DFT results

crystal	symmetry	theory	remark	result
Hf<sub>4</sub>VS<sub>6</sub>Se<sub>4</sub>	P3m1	optB88-vdW	-	electronic density of states near the Fermi level (within about 0.4 eV) 0.227 states/eV per atom; spin polarization P close to the Fermi level 67.08 %; maximum local spin moment 1.223 μB
Pt-Rh compound Pt<sub>3</sub>Rh	Pm-3m	PBEsol	-	electronic density of states near the Fermi level (within about 0.4 eV) 1.566 states/eV per atom; frequency of the highest optical mode at Γ in the computed cell 219.0 cm-1
Y<sub>3</sub>Bi<sub>5</sub>O<sub>4</sub> (yttrium bismuth oxide)	C2	HSEsol	-	electronic density of states near the Fermi level (within about 0.4 eV) 0.275 states/eV per atom
W-Al compound WAl<sub>5</sub>	R-3c	r2SCAN	-	electronic density of states near the Fermi level (within about 0.4 eV) 0.255 states/eV per atom
Nb<sub>3</sub>WS<sub>8</sub> (niobium tungsten sulfide)	C2/m	HISS	-	electronic density of states near the Fermi level (within about 0.4 eV) 0.427 states/eV per atom
ordered Ga<sub>1.5</sub>Al<sub>0.5</sub>Se<sub>0.5</sub>Te<sub>0.5</sub>S<sub>2</sub>	Cm	vdW-DF2	-	electronic density of states near the Fermi level (within about 0.4 eV) 0.089 states/eV per atom
Hf2Ti3NbN6	P-3m1	PBEsol	-	electronic density of states near the Fermi level (within about 0.4 eV) 0.403 states/eV per atom; Voigt–Reuss–Hill shear modulus 173.2 GPa; VRH-averaged elastic modulus E 433.3 GPa; elastic constant C<sub>11</sub> 499.8 GPa; elastic constant C<sub>12</sub> 156.2 GPa; elastic constant C<sub>13</sub> 206.4 GPa
A15 V<sub>3</sub>Ge	Pm-3n	LDA	-	electronic density of states near the Fermi level (within about 0.4 eV) 1.307 states/eV per atom
Cr<sub>5</sub>MoSi<sub>2</sub> (chromium molybdenum silicide)	P-4m2	HSE12s+SOC	-	electronic density of states near the Fermi level (within about 0.4 eV) 0.462 states/eV per atom; Mo<sub>3</sub>Si–Cr<sub>3</sub>Si mixing energy (Pm-3n endmembers as reference) 47.00 meV/atom
Ti2BC	Amm2	HSE06	-	electronic density of states near the Fermi level (within about 0.4 eV) 0.266 states/eV per atom; frequency of the highest optical mode at Γ in the computed cell 712.4 cm-1
ordered Ta<sub>0.25</sub>Nb<sub>0.75</sub>Pd	I4/mmm	r2SCAN+D3(BJ)-ATM+SOC	-	electronic density of states near the Fermi level (within about 0.4 eV) 0.711 states/eV per atom; NbPd–TaPd mixing energy (P4/mmm endmembers as reference) -1.528 meV/atom
MnW<sub>3</sub>B<sub>8</sub> (manganese tungsten boride)	Fmmm	HISS	not the ground state	electronic density of states near the Fermi level (within about 0.4 eV) 0.270 states/eV per atom; spin polarization P close to the Fermi level 5.16 %; maximum local spin moment 4.119 μB